Task: estimate the DFT (r2SCAN) result for the (100) B2 W3 surface (P4/mbm, No. 127) (top layer W, then B).
Answer: workfunction 4.71 eV

Task: estimate the r2SCAN+rVV10 with HSE06 band edges result for the point defect K$_{Ba}$ in Ba2 Se4 Si1 (P2$_1$/m, No. 11) (site 2e at 0.3 0.25 0.58) (remark: further charges may be stable).
Answer: transition level ε(0/-1) measured from the VBM 0.68 eV and transition level ε(0/-1) measured down from the CBM 2.57 eV